Task: estimate the M08-SO result for ilmenite-type NbLiO3 (R-3).
Answer: computed energy gap 8.72 eV
When NbLiO3 (R3c) is measured, the optical gap is 3.8 eV (single crystal, approximate, absorption edge at 330 nm).

Q: What does PBEsol give for the (11-20) surface of Ga4AlN2As3 (R3m) (7.3 Å film)?
A: The valence band maximum below the vacuum level is 5.10 eV.

Q: What does PBEsol+DMFT give for Rh4MnTi5 (P4/mmm)?
A: The maximum PM-phase persistent d-shell moment is 0.227 μB, the maximum equal-time d-shell moment is 1.808 μB and the quasiparticle mass renormalization is 1.192.

Task: estimate the GFN1-xTB (tight binding) result for HfSi3Ge3C7 (Cm).
Answer: electron effective mass m* 0.78 m_e